First-principles data

Q: What does r²SCAN give for BaSrHf2O6 (P4/mmm) (P4/mmm order with 67% unlike pairs)?
A: The total energy minus that of the P4/mmm configuration in which 33% of pairs are unlike is 2.029 meV atom⁻¹.